Q: What does DFT-r2SCAN give for Ni migration by the vacancy mechanism in W (Im-3m) (path: the lowest for long-range travel, on W's site, paired with a vacancy of W) (remark: the same calculation in PBEsol missed its lab check)?
A: The activation volume for migration (positive when the barrier increases with pressure) is 0.1 Å3, the rate of change of the diffusion barrier with equibiaxial tensile strain in the (110) plane, lowest value over orientations is -59 meV/%, the biaxial strain sensitivity of the activation energy for migration, (110) plane, tension positive, signed maximum over orientations is 42 meV/%, the minimum strain derivative of the migration barrier over orientations, uniaxial stress along [100] (tensile strain positive) is -12 meV/% and the largest (most positive) strain coefficient of the migration energy among orientations, under uniaxial tension along [100] is 5 meV/%.

Q: What does DFT-HSE06 give for Pt diffusing interstitially in GaAs (path: the lowest for long-range travel, charge 0) (remark: the same calculation in r2SCAN missed its lab check)?
A: The activation volume for migration (positive when the barrier increases with pressure) is -1.7 Å3, the rate of change of the diffusion barrier with equibiaxial tensile strain in the (001) plane, lowest value over orientations is 5 meV/%, the biaxial strain sensitivity of the activation energy for migration, (001) plane, tension positive, signed maximum over orientations is 17 meV/%, the minimum strain derivative of the migration barrier over orientations, uniaxial stress along [110] (tensile strain positive) is -10 meV/% and the largest (most positive) strain coefficient of the migration energy among orientations, under uniaxial tension along [110] is 27 meV/%.

Task: estimate the DFT-PBEsol result for Zn diffusing interstitially in GaP (path: the lowest for long-range travel, charge 0) (remark: a rival form or path lies close; not checked against measurements).
Answer: activation volume for migration (positive when the barrier increases with pressure) -1.1 Å3, rate of change of the diffusion barrier with equibiaxial tensile strain in the (001) plane, lowest value over orientations -23 meV/%, biaxial strain sensitivity of the activation energy for migration, (001) plane, tension positive, signed maximum over orientations 65 meV/%, minimum strain derivative of the migration barrier over orientations, uniaxial stress along [110] (tensile strain positive) -16 meV/% and largest (most positive) strain coefficient of the migration energy among orientations, under uniaxial tension along [110] 46 meV/%

Q: What does DFT-PBEsol give for Br migration by the interstitial mechanism in rhombohedral LaAlO3 (R-3c) (path: the lowest for long-range travel, charge -1) (remark: rough, as the host's stress is far from linear; a rival form or path lies close; an unconfirmed saddle; not checked against measurements)?
A: The activation volume for migration (positive when the barrier increases with pressure) is 0.8 Å3, the rate of change of the diffusion barrier with equibiaxial tensile strain in the (001) plane is -8 meV/%, the minimum strain derivative of the migration barrier over orientations, uniaxial stress along [100] (tensile strain positive) is -72 meV/% and the largest (most positive) strain coefficient of the migration energy among orientations, under uniaxial tension along [100] is 46 meV/%.

Task: estimate the DFT-HSE06 result for Sn migration by the vacancy mechanism in cubic Sc2O3 (Ia-3) (path: the lowest for long-range travel, on Sc's site, paired with a vacancy of Sc, charge -2) (remark: a rival form or path lies close; not checked against measurements).
Answer: activation volume for migration (positive when the barrier increases with pressure) 2.7 Å3, rate of change of the diffusion barrier with equibiaxial tensile strain in the (001) plane, lowest value over orientations -226 meV/%, biaxial strain sensitivity of the activation energy for migration, (001) plane, tension positive, signed maximum over orientations 93 meV/%, minimum strain derivative of the migration barrier over orientations, uniaxial stress along [110] (tensile strain positive) -166 meV/% and largest (most positive) strain coefficient of the migration energy among orientations, under uniaxial tension along [110] 65 meV/%

Task: estimate the DFT-HSE06 result for Fe diffusing interstitially in α-quartz GeO<sub>2</sub> (path: the lowest for long-range travel along one line, charge +2) (remark: a rival form or path lies close; not checked against measurements).
Answer: activation volume for migration (positive when the barrier increases with pressure) 8.0 Å3

Task: estimate the DFT-PBEsol result for diffusion of the Fe<sub>Y</sub>-V<sub>Y</sub> complex in cubic Y<sub>2</sub>O<sub>3</sub> (path: the lowest for long-range travel, charge -3) (remark: a rival form or path lies close; not checked against measurements).
Answer: activation volume for migration (positive when the barrier increases with pressure) -3.5 Å3